Simulation summary

initially bare hexagonal La2O3(0001), after replacing 3.3 O per nm² by 2 F each, removal of one surface atom as LaF3(g), 1.20 nm² cell by RPBE//r2SCAN+rVV10 (remark: not checked against measurements; a rebuilt layer, which a real surface needn't reach; an upper bound) → energy required for removal at the least strongly held site found, any ligands being taken from the surface 5.31 eV
initially clean diamond(100)-(2×1) with symmetric dimers after adsorption of 4.0 Cl atoms per nm², removal of one surface atom as CCl4(g), 1.01 nm² surface cell by r2SCAN+rVV10 (remark: not checked against measurements; an upper bound; its electronic state is in doubt; r2SCAN+rVV10's magnetism here may be an artefact) → energy required for removal at the least strongly held site found, any ligands being taken from the surface 10.23 eV
hydroxylated α-Al<sub>2</sub>O<sub>3</sub>(0001) (15.3 nm⁻² bridging OH) with 2.9 nm⁻² adsorbed HCl, removal of one surface atom as AlCl3(g), 1.37 nm² surface cell by rev-vdW-DF2//r2SCAN+rVV10 (remark: not checked against measurements; an upper bound) → energy required for removal at the least strongly held site found, any ligands being taken from the surface 3.81 eV
Ru(10-10) surface carrying 6.5 adsorbed sulfur atoms per nm², with no termination before adsorption, removal of one surface atom as Ru(g), 0.92 nm² surface cell by rev-vdW-DF2//r2SCAN+rVV10 (remark: not checked against measurements; an upper bound; r2SCAN+rVV10's magnetism here may be an artefact) → energy required for removal at the least strongly held site found, any ligands being taken from the surface 8.15 eV
GeO<sub>2</sub>(110) (rutile, initially clean) following 1:2 O-to-Br exchange of 3.7 O/nm², removal of one surface atom as GeBr4(g), 1.07 nm² surface cell by HSE06//r2SCAN+rVV10 (remark: not checked against measurements; a rebuilt layer, which a real surface needn't reach; an upper bound; sensitive to the slab's thickness; this coverage is unstable against its neighbours, or a lower structure was missed) → energy required for removal at the least strongly held site found, any ligands being taken from the surface -0.06 eV
surface obtained by adsorbing 6.0 HCl per nm² on bare a-InGaZnO<sub>4</sub>, removal of one surface atom as H2O(g), 1.16 nm² surface cell by RPBE//r2SCAN+rVV10 (remark: not checked against measurements; a rebuilt layer, which a real surface needn't reach; an upper bound; one patch of a glass that a learned potential made) → energy required for removal at the least strongly held site found, any ligands being taken from the surface 0.42 eV
AlN(0001), with three F for every four top Al atoms, after replacing 3.0 N per nm² by 3 F each, removal of one surface atom as AlF3(g), 1.00 nm² surface cell by r2SCAN+rVV10 (remark: not checked against measurements; a rebuilt layer, which a real surface needn't reach; an upper bound; the polar slab has an unscreened field) → energy required for removal at the least strongly held site found, any ligands being taken from the surface 3.20 eV
initially bare GaAs(110), after adsorbing 8.9 HBr per nm², removal of one surface atom as GaBr3(g), 1.35 nm² cell by RPBE//r2SCAN+rVV10 (remark: not checked against measurements; a rebuilt layer, which a real surface needn't reach; an upper bound) → energy required for removal at the least strongly held site found, any ligands being taken from the surface -0.14 eV
H-terminated Ge(100)-(2×1), one H per dimer atom, after substituting Cl for 0.8 H per nm², removal of one surface atom as GeCl(g), 1.28 nm² surface cell by RPBE//r2SCAN+rVV10 (remark: not checked against measurements; an upper bound) → energy required for removal at the least strongly held site found, any ligands being taken from the surface 3.75 eV
hydroxylated, reconstructed SrO-terminated (001) surface of tetragonal SrTiO<sub>3</sub>, with OH bridging two Sr and lattice OH, after replacing 3.3 OH per nm² by Br, removal of one surface atom as SrBr2(g), 1.21 nm² surface cell by RPBE//r2SCAN+rVV10 (remark: not checked against measurements; an upper bound) → energy required for removal at the least strongly held site found, any ligands being taken from the surface 2.41 eV
Si(111), each top Si atom capped by one F, after adsorption of 3.5 F nm⁻², removal of one surface atom as SiF3(g), 1.15 nm² surface cell by r2SCAN+rVV10 (remark: not checked against measurements; a rebuilt layer, which a real surface needn't reach; an upper bound) → energy required for removal at the least strongly held site found, any ligands being taken from the surface 3.20 eV
initially bare 4H-SiC(11-20) slab + 11.2 Cl nm⁻², removal of one surface atom as SiCl4(g), 1.07 nm² surface cell by r2SCAN+rVV10 (remark: not checked against measurements; a rebuilt layer, which a real surface needn't reach; an upper bound) → energy required for removal at the least strongly held site found, any ligands being taken from the surface 1.87 eV